Calculated properties

According to r²SCAN with independent particles and HSE06's gap, orthorhombic Sb8O11 (space group Imm2, no. 44) has an ε∞ (IPA) of 4.72, a variation of the optical absorption onset with polarisation of 0.64 eV, a maximum theoretical power conversion efficiency (PCE) of a solar absorber layer 500 nm thick of 7.2 % and an α(589 nm) of 0.00 per μm.
At the an independent-particle absorption spectrum (r²SCAN+rVV10, shifted to HSE06's gap) level, antifluorite rubidium selenide (space group Fm-3m, no. 225) shows an ε∞ (IPA) of 3.30, an IPA birefringence Δn(0) in the static limit of 0.000, an index of refraction n(λ → ∞) at the independent-particle level of 1.82, an Abbe number (νd) of 10.3, a variation of the optical absorption onset with polarisation of 0.00 eV and a calculated energy of the absorption threshold above the fundamental gap of 0.35 eV.
According to r²SCAN+rVV10 with independent particles and HSE06's gap, BaInGeH (space group P3m1) has an ε∞ (IPA) of 14.09, a variation of the optical absorption onset with polarisation of 0.61 eV, a maximum theoretical power conversion efficiency (PCE) of a solar absorber layer 30 nm thick of 14.1 % and an α(589 nm) of 27.86 per μm.
According to r²SCAN+rVV10 with independent particles and r²SCAN+rVV10's gap, rhombohedral SnCaNa5Sb (space group R3m, no. 160) has an ε∞ (IPA) of 11.77 and a variation of the optical absorption onset with polarisation of 0.17 eV.